Task: estimate the rev-vdW-DF2 result for the Si(CH3)2(N(C(CH3)(NCH3))(CH3)) adsorbate on a Co(0001) slab.
Answer: shortest adsorbate-to-substrate N–Co bond distance 2.01 angstrom, shortest adsorbate-to-substrate Si–Co bond distance 2.31 angstrom, d_max(C-N) within the adsorbate 1.48 angstrom, C–C bond length in the adsorbate 1.50 angstrom, N–Si bond distance in the adsorbate 1.92 angstrom and Si–C bond distance in the adsorbate 1.91 angstrom